Formula; Symmetry; Case; Functional; Remark; Result
cubic Cs₂Pb₂O₃; I2₁3; at 300 K; r²SCAN+rVV10; -; "frequency below which heat is carried in 100 nm grains (50%) 24 cm-1; frequency below which heat is carried in 100 nm grains (90%) 76 cm-1"
Ca2Mg2CuP3; P63/mmc; -; DFT (r2SCAN); -; "rms displacement along one axis at 298 K (Ca) 0.091 Å; rms displacement along one axis at 298 K (Mg) 0.089 Å; rms displacement along one axis at 298 K (Cu) 0.096 Å; rms displacement along one axis at 298 K (P) 0.082 Å"
orthorhombic Ag₂HgSI₂; Cmc2₁; -; r²SCAN+rVV10; -; "rms displacement at 298 K (S, a) 0.197 Å; rms displacement at 298 K (S, b) 0.169 Å; rms displacement at 298 K (S, c) 0.163 Å; rms displacement at 298 K (I, a) 0.176 Å; rms displacement at 298 K (I, b) 0.198 Å; rms displacement at 298 K (I, c) 0.198 Å"
Ag2AuVS4; I-42m; -; DFT (r2SCAN); "has imaginary modes; may be too low, without LO-TO splitting"; highest phonon frequency 461 cm-1